Relaxed structures from a DFT study of the gas-phase protolysis SnCl2 + (CH3)2NNH2 → Sn(CH3N(CH3)NH)Cl + HCl

They can include metastable forms and fragments. Learned potentials proposed many of the starting structures.

A free molecule (2 C, 1 Cl, 7 H, 2 N and 1 Sn atoms, singlet), relaxed in ωB97X-D3(BJ):
13
pbc="F F F"
Sn -0.093 0.077 -2.862
C -0.959 0.816 0.884
H -1.788 1.196 0.271
H -1.32 -0.068 1.452
H -0.661 1.595 1.602
N 0.169 0.489 0.023
C 1.32 0.033 0.79
H 2.159 -0.161 0.107
H 1.618 0.812 1.507
H 1.103 -0.9 1.353
N -0.201 -0.47 -0.942
H -0.495 -1.369 -0.561
Cl -0.852 -2.048 -3.623

The reactants' complex (2 C, 2 Cl, 8 H, 2 N and 1 Sn atoms, singlet), relaxed in ωB97X-D3(BJ):
15
pbc="F F F"
Sn 0.653 0.183 -2.152
Cl 2.859 0.425 -1.22
Cl 0.588 -2.224 -2.134
C -1.502 -0.383 0.062
H -1.557 -1.379 -0.397
H -2.099 0.321 -0.536
H -1.888 -0.427 1.093
N -0.1 0.063 0.068
C 0.018 1.398 0.673
H -0.35 1.376 1.711
H 1.073 1.703 0.661
H -0.57 2.113 0.079
N 0.646 -0.857 0.894
H 1.62 -0.565 0.801
H 0.61 -1.748 0.397
